First-principles data

| Compound | Symmetry | System | Method | Result |
|---|---|---|---|---|
| orthorhombic AlCr2Fe | Immm | - | SOGGA | D(E) averaged from about 0.4 eV below to about 0.4 eV above E_F 0.781 states/eV per atom |
| trigonal OTi6 | P-31m | - | GAM | D(E) averaged from about 0.4 eV below to about 0.4 eV above E_F 0.877 states/eV per atom |
| orthorhombic Co2Mn2TiZr | Imm2 | superlattice, 1/1 stacking | DFT-PBEsol | D(E) averaged from about 0.4 eV below to about 0.4 eV above E_F 1.226 states/eV per atom; spin polarization near the Fermi level -4.09 %; polycrystalline shear modulus in the Voigt-Reuss-Hill approximation 79.08 GPa; Young's modulus (Voigt–Reuss–Hill average) 209.7 GPa; frequency of the highest optical mode at Γ in the computed cell 338.4 cm⁻¹; maximum local spin moment 0.712 μ_B |
| tetragonal Ru4SiV2Zn | P4/nmm | superlattice, 2/2 stacking | MS2 | D(E) averaged from about 0.4 eV below to about 0.4 eV above E_F 0.239 states/eV per atom |
| Ba2Sr2Pt2AuZn | P-6m2 | 2 + 2 superlattice | DFT-HSE06 | D(E) averaged from about 0.4 eV below to about 0.4 eV above E_F 0.526 states/eV per atom |
| tetragonal BiCa2Cu2Sb | P-4m2 | superlattice, 2/2 stacking | DFT-r2SCAN | D(E) averaged from about 0.4 eV below to about 0.4 eV above E_F 0.051 states/eV per atom |
| tetragonal CoGe2Ni3 | P4mm | - | EV93 | D(E) averaged from about 0.4 eV below to about 0.4 eV above E_F 0.796 states/eV per atom |
| ScAlTe2 | P-6m2 | 2 + 2 superlattice | mBEEF | D(E) averaged from about 0.4 eV below to about 0.4 eV above E_F 0.493 states/eV per atom |